crystal	symmetry	system	theory	remark	result
aluminum-doped Hf0.5Zr0.5O2, antipolar orthorhombic phase (Pbca), 12.5% of cation sites doped, 3.12% of oxygen sites vacant as compensation	-	clamped to the polar phase's (001) plane at 0% biaxial strain, in its own lowest orientation, one quasi-random Hf14Zr14Al4O62 cell	r²SCAN+rVV10	-	average Bader charge per Al atom 2.59 e; average Bader charge per Hf atom 2.72 e; average Bader charge per Zr atom 2.68 e; average Bader charge per O atom -1.39 e
α-quartz GeO2	P3121	Mg on Ge's site, charge +2, spin 2, about C1 symmetry, nucleus: Mg with 5 O at 2.00 to 2.24 Å, part of the defect, 3.42 Å from the atom with the most spin	PBEsol on HSE06 geometries	a lower, rearranged state exists; the ground state is unsure; another electronic state than HSE06's	e²qQ/h for ²⁵Mg -11.9 MHz; integrated spin magnetization in the atom's Voronoi volume -0.008 electrons
indium zinc oxide (amorphous, 5 In per 1 Zn)	-	defect-free, quenched sample 4	LAK ΔSCF on r²SCAN geometries	such values missed their lab check; a learned potential made the glass	Δ(ΔBE) vs. crystalline In2O3 (mean O 1s BE minus mean In 3d BE) -0.20 eV; Δ(ΔBE) vs. crystalline ZnO (mean O 1s BE minus mean Zn 2p BE) -0.53 eV
aqueous cleavage of the Si-P bond of SiF3-PH2 (a cluster model of phosphorus-doped silicon) by F⁻	-	3 further explicit waters, etchant at 1 mol/L, associative path	ωB97M-V/C-PCM//B3LYP-D4	this method missed its lab check	ΔGRC relative to isolated reactants (T = 25 °C) 43.2 kJ/mol; Gibbs free energy of the first intermediate (adduct) relative to the separated reactants at 25 °C -28.6 kJ/mol; Gibbs free energy of TS2 (Si–O bond formation) relative to the separated reactants at 25 °C -15.2 kJ/mol; Gibbs free energy of the second intermediate (adduct) relative to the separated reactants at 25 °C -19.8 kJ/mol; G_rel of TS3 (breaking Si···P bond, 3 H transfers, zero at separated reactants, 25 °C) 31.4 kJ/mol; ΔG of the product complex vs. separated reactants (25 °C) -117.0 kJ/mol